First-principles data

At the optB88-vdW level, substitutional Bi on the Mo site (site 4 of 4) in Mo2S3Te in Pmm2, orthorhombic (1 out of 8) shows a computed HOMO-LUMO energy gap ΔEHL of 0.000 eV.
According to HSE06, a neutral Cu antisite on the Te site in Cu2ZnSiSe3Te in Cm, monoclinic (32-atom supercell) (remark: doubtful: the run may have ended in a false, metastable or unconverged electronic or spin state) has a computed widest DOS gap near the Fermi level EF of 0.305 eV, a computed HOMO-LUMO energy gap ΔEHL of 0.000 eV, a net spin magnetic moment per cell of 0.000 Bohr magnetons and a maximum local spin moment of 0.000 Bohr magnetons.
According to WC, Ba2CaAl2P4 in C2/m, monoclinic (remark: doubtful: it includes the strain energy of another functional's geometry) has a formation energy per atom of -1.01 eV atom⁻¹.
At the SevenNet-0 (machine-learned potential) level, Zr2HF in P-4m2, tetragonal shows an atomic volume of 15.7 Å³ per atom.